First-principles data

Task: estimate the ωB97M-V//r2SCAN+rVV10 result for the etch step CF3I(g) → CF3 (on 1 O) + I (on 2 Hf) (CF3I breaking its C-I bond) on clean monoclinic HfO2(001) surface (surface unit cell of 1.06 nm²) (remark: not checked against measurements; the surface is metastable, as it has a lower form).
Answer: Ea from the adsorbed state 2.02 eV, energy of the transition state relative to the isolated reactants 1.27 eV, reverse activation barrier, Ea,rev 4.58 eV and largest cumulative energy rise between any state and a later one on the reaction pathway 2.02 eV

Q: What does ωB97M-V//r2SCAN+rVV10 with a CCSD(T) cluster correction give for the etch step (*Si)2(*SiF)GeF + HF(g) → (*Si)(*SiF)GeF2 + *SiH (HF breaking the Ge-Si back bond; Ge in place of the reacting Si atom) on Si(100)-(2×1), with one F on each dimer atom (1.18 nm² cell) (remark: r2SCAN+rVV10 missed its lab check on barriers)?
A: The Ea from the adsorbed state is 2.20 eV, the energy of the transition state relative to the isolated reactants is 1.70 eV and the reverse activation barrier, Ea,rev is 1.52 eV.

Task: estimate the optB88-vdW//r2SCAN+rVV10 result for the reaction Mo(cht)(CO)3 → C10H7MoO3* + H* (by C-H scission; Mo(cht)(CO)3 = tricarbonyl(cycloheptatriene)molybdenum) on bare Cu(111) slab (0.88 nm² surface unit cell) (remark: r2SCAN+rVV10 missed its lab check on barriers; crowded by its periodic images; the adsorbed molecule has a nearly broken bond).
Answer: activation barrier relative to the adsorbed state 0.83 eV

Q: What does r2SCAN+rVV10 give for the reaction H* + H* → H2(g) (recombinative desorption) at the two atoms of one dimer (Ge-H and Si-H) on H-terminated Ge(001)-(2×1) (surface cell area 2.56 nm²) (remark: this method missed its lab check on barriers; a higher saddle may lie on the way; other bonds change too; the surface rearranged as it relaxed)?
A: The activation barrier is 2.22 eV and the energy barrier of the reverse surface reaction, from adsorbed products is 0.51 eV.